First-principles data

We ran B3LYP-D4/C-PCM on the first intermediate in the aqueous cleavage of the Si-Si bond of Si(OH)3-SiH3 (a cluster model of silicon) by OH⁻ (6 further explicit waters, etchant at 1 mol/L, associative path; at this point: adduct) and found that its Si-Si bond distance (bond to the leaving group) is 2.363 angstrom.
When dissociative electron capture by gaseous TiF4(OH2) to give TiF3(OH2) + F⁻ is calculated with ωB97M-V//ωB97X-D3(BJ) (remark: not checked against measurements), the thermochemical onset at 0 K is 1.98 eV.
We ran r²SCAN on P at the coincidence interface between Ru(0001) and β-Si3N4(0001) (most open Ru site substituted (one solute per 1.58 nm²), 25:3 commensurate cells, misorientation 30°, Si3N4 strains 2.6% and 2.6%) (remark: not checked against measurements; an idealized interface, with no sites tried inside the Si3N4) and found that its segregation energy relative to a substitutional site in bulk Ru (negative = favorable segregation) is -1.41 eV.
When the reaction MoO2Cl2 → MoO2Cl* + Cl* at a full inhibitor layer of acetic acid (bound by AcOH → C2H3O2* + ½ H2; 7.6 per nm²) on pristine Ru(0001) (1.57 nm² supercell) is calculated with rev-vdW-DF2//r2SCAN+rVV10 (remark: not checked against measurements; the inhibitors move aside, over an unknown barrier), the transition-state level, with the zero of energy at the separated reactants is 1.01 eV and the final-state energy with products adsorbed, relative to reactants at infinite separation is 0.35 eV.
When an O atom (neighbours Zn at 2.07 Å (which has 4 O), In at 2.10 Å (5 O), In at 2.18 Å (5 O), In at 2.32 Å (4 O); 2.56 Å from the defect) at an O vacancy (charge +1; the missing O was bonded to 2 In, 1 Ga and 1 Zn; nearest metals Zn at 2.2 Å, In at 2.3 Å, In at 2.3 Å, Ga at 2.5 Å and Zn at 3.3 Å) in amorphous InGaZnO4 is calculated with r²SCAN (remark: a learned potential made the glass; the structure isn't a minimum in HSE06; it may ionize in a larger cell; this form is never the stable one in HSE06), the s contribution to the local spin moment in the PAW sphere is 0.010 electrons and the p-orbital spin population in the atom's PAW sphere is 0.052 electrons.
We ran PBE0-D3(BJ)//ωB97X-D3(BJ) on the dissociative attachment reaction e⁻ + Sn(OAc)2(g) → Sn(OAc)⁻(g, rearranged) + OAc(g) (remark: not checked against measurements) and found that its thermochemical onset at 0 K is 3.12 eV.
When the gas-phase reaction PH2Me → PH + CH4 is calculated with transition-state theory on ωB97M(2)//PBE0-D3(BJ) (remark: not checked against measurements; the program warned about an electronic state; the products need a change of spin), the log10 of the high-pressure-limit rate constant in s⁻¹ at 200 °C is -15.0, the log10 of the high-pressure-limit rate constant in s⁻¹ at 300 °C is -9.9 and the log10 of the high-pressure-limit rate constant in s⁻¹ at 400 °C is -6.3.
When the gas-phase reaction SiF3(OMe) → SiF2(OMe) + F is calculated with a collision-limit estimate on CCSD(T)//PBE0-D3(BJ) (remark: not checked against measurements), the maximum possible log10 k∞ at 200 °C, k∞ in s⁻¹ is -58.0, the maximum possible log10 k∞ at 300 °C, k∞ in s⁻¹ is -44.7 and the maximum possible log10 k∞ at 400 °C, k∞ in s⁻¹ is -35.4.
We ran HSE06 on substitutional tin on the antimony site (SnSb) in zinc-blende AlSb and found that its dNN(Sn–Al) at q = 0 is 2.62 angstrom and its off-center displacement of Sn (charge state 0) is 0.06 angstrom.
We ran HISS on near-interface oxygen vacancy in a-HfO2/a-In2O3 (1.0 Å into the amorphous HfO2 from interface 1, total charge 0, reaction: the O vacancy + H2 → 2 H on its cations) (remark: one path at one site in one model; an end point may not be fully relaxed; may include a change elsewhere in the stack; the path dips below its start; not checked against measurements) and found that its energy difference between final and initial states, E_f − Ei is -1.29 eV.
When AlN(0001) having three Al–NH2 and one Al–NH3 per four top-layer Al atoms, with 9.0 Al–NH2 per nm² then converted to Al–Cl (1.00 nm² surface cell) is calculated with r2SCAN+rVV10 (remark: from a provisional projection; the polar slab has an unscreened field), the average ICOHP of the Cl-Al bonds for added Cl coordinated to 1 Al is -6.99 eV and the mean chlorine–aluminum bond order (ICOBI) for added chlorine bound to 1 Al is 0.79.
When an O atom (bonded to 2 In and 1 Ga; 3.14 Å from the defect) at an O vacancy (charge +2; the missing O was bonded to 1 In, 1 Ga and 1 Zn; nearest metals Ga at 1.9 Å, In at 2.1 Å, Zn at 2.3 Å, Zn at 3.2 Å and Zn at 3.3 Å) in amorphous phase of In-Ga-Zn-O with 1:1:4 cation stoichiometry is calculated with r²SCAN (remark: such values missed their lab check; a learned potential made the glass; includes a lasting rearrangement of the glass), the ¹⁷O quadrupolar coupling constant C_Q is 5.08 MHz and the ηQ is 0.28.
We ran r2SCAN+rVV10//rev-vdW-DF2 on c-C(CH3)CH2CH2CH2CH/Pt(111) (remark: the same calculation in rev-vdW-DF2 missed its lab check) and found that its ΔE_ads (negative for stable adsorption) is -1.95 eV and its formation energy w.r.t. CH4(g) + H2(g) is 3.99 eV.
We ran r2SCAN ΔSCF on r2SCAN+rVV10 geometries on a C atom (in C5H9N2, which has no bond to the surface; bonded to H and 2 N) of reacted 1,3-dimethylimidazol-2-ylidene (turned into C5H9N2 (with H from the slab, with no bond to the surface)) on TiN(111) slab capped by a complete O plane in place of the next N plane, with one O–H bond per three capping O atoms (coverage = 1.08/nm2) (remark: not checked against measurements; an idealized termination; other products may be lower; a charge-transfer final state, so the main line may lie higher) and found that its core-level C 1s binding-energy shift (relative to C bonded to 2 N in gaseous IMe, after adding the adsorbate-free surface's work function) is 0.41 eV and its final-state (screening) part of the C 1s shift (relative to C bonded to 2 N in gaseous IMe, after adding the adsorbate-free surface's work function) is -3.45 eV.
When substitutional sulfur on the oxygen site (SO) in bixbyite In2O3 [No. 206] (charge +1, spin 1/2, about C1 symmetry, nucleus: In with 5 O at 2.09 to 2.22 Å and 1 S at 2.81 Å, 2.81 Å from the atom with the most spin) is calculated with DD-PBE0 on HSE06 geometries (remark: this charge is never the stable one; the isotropic part lacks core polarization), the isotropic hyperfine coupling constant a_iso for ¹¹⁵In is -48.4 MHz and the ¹¹⁵In anisotropic HF coupling A_aniso (A∥ = A_iso + 2A_aniso) is 8.68 MHz.
We ran harmonic transition-state theory on optB88-vdW//rev-vdW-DF2 on the reaction SiH3SiHSiH3* → SiH3SiH* + SiH3* on Si-terminated ZrSi2(021) (axes c < a < b) (remark: the same calculation in rev-vdW-DF2 missed its lab check on barriers; an earlier saddle may be higher) and found that its log10(kf/s⁻¹) at 200 °C is 7.2, its log10(kf/s⁻¹) at 300 °C is 8.2 and its log10(kf/s⁻¹) at 400 °C is 8.9.
We ran HSE06 on r2SCAN geometries on glide on (110) with slip vector 1/2[1-10] in BN [No. 216] (remark: not checked against measurements) and found that its unstable stacking-fault energy, relaxed only along the normal is 8646 mJ/m².
We ran transition-state theory on HSE06-D3(BJ)//r2SCAN+rVV10 on the ligand transfer O* + NbCl5 → O-NbCl4* + Cl*, which hands Cl to a top Zn atom (originally bonded to 3 O) on bare wurtzite ZnO(10-10) (1.34 nm² cell) (remark: not checked against measurements; a higher saddle may lie on the way) and found that its lg(k/s⁻¹) at 150 °C, reactant already adsorbed is 10.7, its lg(k/s⁻¹) at 250 °C, reactant already adsorbed is 11.1 and its lg(k/s⁻¹) at 350 °C, reactant already adsorbed is 11.4.
When a free-standing (100) film of 6 cation layers cut from rutile (P42/mnm) GeO2 (bare) is calculated with r2SCAN+rVV10 (remark: not checked against measurements), the mean effective coordination number CN_eff for cation plane 1 from the top surface and its counterpart from the bottom surface is 4.8, the mean effective coordination number CN_eff for cation plane 2 from the top surface and its counterpart from the bottom surface is 6.0 and the mean effective coordination number CN_eff for cation plane 3 from the top surface and its counterpart from the bottom surface is 6.0.
We ran r2SCAN+rVV10 on a free-standing rutile (P42/mnm) TiO2(110) slab with 4 cation layers (nothing adsorbed on either face) (remark: not checked against measurements; these methods wrongly put other TiO2 phases below rutile) and found that its energy relative to bulk rutile (P42/mnm) is 248.9 meV per cation.
When the reaction 3 Ir(CH2CHCH2)3(g) + 5/3 Si3H8(g) → Ir3Si5(s) + 9 CH3CHCH2(g) + 13/6 H2(g) is calculated with ωB97M-V with measured sublimation enthalpies and rev-vdW-DF2's formation energy of the solid (remark: this method missed its lab check), the change in enthalpy on reaction, ΔH, at 298 K is -12.35 eV.
When the reaction SiCl2(g) + H* → SiHCl2* (insertion in a surface bond) at a surface C atom at a step's edge on H-terminated 4H-SiC(0001) with bilayer steps (2.62 nm² surface cell) is calculated with ωB97M-V//r2SCAN+rVV10 (remark: not checked against measurements), the adsorption energy prior to reaction, negative for binding is -0.47 eV and the reaction energy with the separated reactants as the zero of energy, to the product is -1.25 eV.
When the gas-phase reaction SiH3Cl → SiHCl + H2 is calculated with r2SCAN+rVV10//PBE0-D3(BJ) (remark: not checked against measurements), the enthalpy of reaction at 298 K is 210.4 kJ mol⁻¹.
When the I2 stacking fault on (0001) in a random wurtzite Zn0.667Mg0.333O alloy (no solute redistribution) is calculated with HSE06 on r2SCAN geometries (remark: the same calculation in r2SCAN missed its lab check), the planar fault energy is 126 mJ/m².
When Ge at the Σ5 (001) twist boundary in body-centred cubic Mo (solute coverage of one atom per 0.99 nm²) is calculated with PBEsol (remark: the same calculation in r2SCAN missed its lab check), the E_seg at the most favorable segregation site, relative to a substitutional site in bulk Mo (negative if bound) is -0.80 eV.
We ran RPBE on r2SCAN geometries on nickel diffusion by exchange with a vacancy in WSi2 [No. 139] (replacing silicon, with a silicon-site vacancy as its partner) (remark: the same calculation in r2SCAN missed its lab check; may not be converged with the cell's size; a lower, disordered structure isn't counted) and found that its activation energy of diffusion at a fixed vacancy concentration is 0.85 eV.
When the reaction of [SnF(OH)5]²⁻ with HF in water to give [SnF2(OH)4]²⁻ and H2O is calculated with ωB97M-V/C-PCM//B3LYP-D4 with no outer waters (remark: not checked against measurements, and ωB97M-V/SMD's mean absolute error on binding constants is 8.1 log units), the common logarithm of the reaction equilibrium constant at 25 °C is 11.6.
We ran ωB97M-V without VV10//ωB97X-D3(BJ) on gaseous InO(OH) (name: hydroxooxoindium) and found that its permanent electric dipole moment is 4.43 D.
When the reaction S(g) → S(surface) on initially bare RuAl(110), after adsorbing 4.0 S per nm² (1.00 nm² cell) is calculated with rev-vdW-DF2//r2SCAN+rVV10 (remark: r2SCAN+rVV10 missed its lab check; r2SCAN+rVV10's magnetism here may be an artefact), the ΔEr averaged over coverage from 0 to this value is -5.46 eV.
We ran ωB97M-V/C-PCM//B3LYP-D4 on the aqueous Si-Si bond oxidation reaction Si(SiH3)F2-SiH3 + Cl2 (cluster model of silicon) (concerted oxidation pathway, an alternative to the lowest one located, 3 additional explicit waters, etchant concentration 1 mol/L) (remark: this method missed its lab check) and found that its ΔG‡(25 °C, largest rise from reactants or any earlier minimum) is 76.8 kJ mol⁻¹.
We ran scalar-relativistic r2SCAN on an isolated pair of neutral Mg and Sr atoms (lowest electronic state found, spin-unrestricted) and found that its net number of unpaired electrons at 0.2 Å is 0.00, its net number of unpaired electrons at 0.25 Å is 0.00, its net number of unpaired electrons at 0.3 Å is 0.00, its net number of unpaired electrons at 0.35 Å is 0.00, its net number of unpaired electrons at 0.4 Å is 0.00 and its net number of unpaired electrons at 0.45 Å is 0.00.
When B33 TiNi [Cmcm] (r2SCAN structure, axes a < c < b) is calculated with PBEsol, the average carrier speed at the Fermi level is 3.37 ×10⁵ m/s.